Simulation summary

Crystal, Symmetry, Case, Functional, Remark, Result
Ru, "Fm-3m, #225", Hf substituting for Ru at an intrinsic stacking fault (ISF) on (111), RPBE on rescaled r2SCAN geometries (VASP), not checked against measurements, segregation energy at the site closest to the fault plane (negative = bound) 0.448 eV; segregation energy at the lowest-energy site near the fault (negative = bound) -0.081 eV
SiC, "F-43m, #216", "Si-site As at the (111) ESF, charge state +1", HSE06 on r2SCAN geometries, not checked against measurements, "dopant segregation energy at the site closest to the fault plane, taken from the side of the polar fault with the lower dopant energy, negative values meaning segregation is favored 0.168 eV; dopant segregation energy at the most favorable site near the fault, taken from the side of the polar fault with the lower dopant energy, negative values meaning segregation is favored 0.033 eV"